First-principles data

| formula | space group | case | theory | remark | result | observed |
|---|---|---|---|---|---|---|
| ordered Zr0.5Ti0.5S3 | - | 2D slab, under an in-plane biaxial strain of +1.5% | DFT (PBE) | - | theoretical energy gap 0.71 eV | - |
| Na2HCl | No. 166 | - | DFT (PBEsol) | - | electron effective mass m* 0.52 m_e | - |
| CaC2 | No. 166 | - | r2SCAN meta-GGA | - | unit-cell edge length a 3.870 Å; c-axis lattice parameter 11.80 Å; ρ 2.087 g cm⁻³; avg. NN distance r_NN 1.701 Å; shortest Ca–X distance (X any atom) 2.606 Å | CaC2 (I4/mmm): density 2.22 g/cm³ (specific gravity) |
| CeH3O3 | No. 176 | - | DFT (PBE) | - | average volume per atom 10.1 Å^3/atom | - |
| AuNiMn2As2 | No. 160 | - | DFT (PBE) | - | ρ 8.158 g cm⁻³; avg. NN distance r_NN 2.478 Å; unit-cell edge length a 4.145 Å; c-axis lattice parameter 21.15 Å; average first-shell bond length around the As site 2.712 Å | - |
| Co3Ni2Si10 | Immm | - | MACE-MPA-0 (machine-learned potential) | - | average volume per atom 13.1 Å^3/atom | - |
| Ni3RuSi4 | No. 6 | - | PET-OMat-S (machine-learned potential) | - | ΔE_f -0.51 eV atom⁻¹ | - |
| MgPbAl4O8 | F-43m | - | MACE-MPA-0 (machine-learned potential) | - | isotropic shear modulus μ (Hill approximation) 48.66 GPa; Hill-averaged Young's modulus 132.5 GPa; elastic stiffness coefficient c11 213.9 GPa; elastic stiffness coefficient c12 132.3 GPa; elastic stiffness coefficient c44 54.74 GPa; isotropic Poisson ratio (VRH) 0.361 | - |
| MoSSe | - | 2D slab | DFT (PBEsol) | doubtful | work function 5.10 eV | - |
| GaB3N3P | No. 25 | - | PBE0@PBE | - | theoretical min. direct gap 3.437 eV | - |
| ordered PbS0.25Se0.25Te0.5 | No. 6 | - | DFT-LDA | doubtful: it includes the strain energy of another functional's geometry | ΔE_f -0.42 eV atom⁻¹ | - |
| Ga4Se3S | P3m1 | - | HSE06 hybrid DFT | - | theoretical energy gap 1.68 eV | - |
| W | Fm-3m | - | DFT-LDA | - | DOS near E_F (about ±0.2 eV) 1.214 states/eV per atom; mean Fermi speed 5.243 10⁵ m/s | - |
| half-Heusler BiNiY | - | +3% (001) biaxial strain | DFT (PBEsol) | without LO-TO splitting | highest optical phonon frequency at Γ 180 1/cm | - |
| SrZrO3 | Imma | +2.4% shear strain between [010] and [001] | HSE06@PBE | - | theoretical min. direct gap 5.637 eV | - |
| ordered Cd0.5Hg0.5S | No. 156 | under uniaxial strain of -1% in the [11-20] direction | DFT (PBEsol) | - | mean transverse strain ε_trans 0.366 % | - |
| TaVC2 | No. 123 | - | DFT (PBE) | without LO-TO splitting | highest optical phonon frequency at Γ 673 1/cm | - |
| ordered CdS0.6Se0.4 | No. 160 | +1% (0001) biaxial strain | HSEsol | - | theoretical energy gap 1.59 eV | - |
| Al4TiC4 | P-3m1 | - | LAK | doubtful: it includes the strain energy of another functional's geometry | ΔE_f -0.33 eV atom⁻¹ | - |
| Mn2GdSb2 | No. 164 | - | DFT (PBE) | - | ΔE_f -0.23 eV atom⁻¹ | - |
| Ni2CoFe | No. 25 | +2.4% (010) biaxial strain | MEAM (force field) | - | energy difference ΔE with respect to the unstrained lattice 11.06 meV per atom; average in-plane normal stress (+ tensile, − compressive) 6.291 GPa | - |
| AlCuCs2Cl6 | No. 225 | - | PET-MAD-S 1.6 (machine-learned potential) | - | ΔE_f -1.75 eV atom⁻¹ | - |
| SrSc2SnO6 | R32 | - | rigid-ion Morse (force field) | without LO-TO splitting | highest optical phonon frequency at Γ 833 1/cm | - |
| SnSTe | - | 2D slab | DFT (PBEsol) | - | work function 5.10 eV | - |